First-principles data

According to r2SCAN on HSE06 geometries, the point defect Ge(N) in β-trisilicon tetranitride (charge -2, spin 1/2, on the N site with 3 Si at a mean 1.74 Å, about Cs symmetry, nucleus: N with 3 Si at 1.74 to 1.75 Å, 2.67 Å from the atom with the most spin) (remark: this charge is never the stable one) has a quadrupole coupling eQVzz/h of ¹⁴N of -2.05 MHz and a net spin on the atom (in its Voronoi cell) of 0.031 electrons.